When a neutral Si vacancy (site 1 of 2) in YSi2TaO8 (I-4m2) (36-atom cell, from the pure elements) is calculated with SevenNet-l3i5 (machine-learned potential) (remark: doubtful), the energy of formation is 13.10 eV. When a N-on-O substitution (NO) (next to 1 Pt and 2 Ru) in RuPtO$_4$ (ruthenium platinum oxide) (Cmmm) (1 in 16) is calculated with DFT (PBEsol), the density of states N(E) averaged over approximately E$_F$ ± 0.4 eV is 0.525 states/eV per atom. When a freestanding sheet of SnP$_2$S$_6$ (R3) (1 layer) is calculated with optB88-vdW, the E$_{vac}$ − E$_{CBM}$ is 4.92 eV. When Mg$_2$PbIBr$_5$ (Pm) is calculated with PET-OMat-S+D3(BJ) (machine-learned potential), the bulk modulus is 18 GPa. We ran DFT (PBEsol) on the (110) face of GaAlN$_2$ (gallium aluminum nitride) (P4/mmm) (14.5 Å film) and found that its E$_{vac}$ − E$_{CBM}$ is 3.67 eV. When the (100) surface of Al2Cu (C2/m) (20.1 Å film) is calculated with DFT (LDA), the surface energy is 1.08 J/m2. When the (010) face of Ni$_2$GeSi (Pmc2$_1$) (11.3 Å film) is calculated with DFT (PBEsol), the average nearest-neighbor distance is 2.280 Å, the z$_{max}$ − z$_{min}$ of the slab's atomic positions is 9.854 Å and the minimum atomic pair distance r$_{min}$ is 2.210 Å. We ran PBEsol+D3(BJ) on KCuS2 (Cmcm) and found that its computed lowest direct band-gap energy E$_{dir}$ is 0.718 eV. We ran rSCAN on a sheet of MoSeTe (R3m) (3 layers) (remark: doubtful) and found that its valence band maximum below the vacuum level is 5.65 eV. We ran PET-OMat-S (machine-learned potential) on the (001) face of FeB-type titanium monosilicide (9.9 Å film) and found that its surface energy is 2.31 J/m2. When Li3Mg3Ag2 (Amm2) is calculated with DFT (PBEsol), the density of states N(E) averaged over approximately E$_F$ ± 0.4 eV is 0.347 states/eV per atom. We ran DFT (PBEsol) on Fe2As (P-62m) and found that its density of states N(E) averaged over approximately E$_F$ ± 0.4 eV is 1.057 states/eV per atom, its spin polarisation of the electronic states near the Fermi level is -63.46 % and its highest spin moment of any atom is 2.282 μ_B. As measured, Fe2As (Cu2Sb type, P4/nmm) has an ordered moment of 2.05 μB (for Fe, M(II) site).